DFT results

[HSE06] triclinic F4 H6 O1 (P-1, no. 2): computed least direct gap = 9.95 eV, computed band gap with spin-orbit coupling = 9.81 eV
[HSE06] Na2LiCeI6 (R3): sizes of the largest moments within atomic spheres (Ce) = 1.01 μB